First-principles data

| Crystal | Space group | Functional | Heat of formation [eV per atom] |
|---|---|---|---|
| SrPd2P2 | I4/mmm | DFT (r2SCAN) | -0.91 |
| Mg14CdZnO16 | Pmmm | DFT (r2SCAN) | -2.75 |
| spinel ZnCr₂Se₄ | - | DFT (r2SCAN) | -0.87 |
| LiTlO2 | I41/amd | DFT (r2SCAN) | -1.24 |
| winstanleyite (TiTe₃O₈) | - | DFT (r2SCAN) | -1.65 |
| Ag₃In(AsO₄)₂ | C2/m | DFT (r2SCAN) | -1.11 |
| V3Ga2C | P4132 | DFT (r2SCAN) | -0.46 |
| SbSiTe₃ | R3̄ | r2SCAN+rVV10 | -0.14 |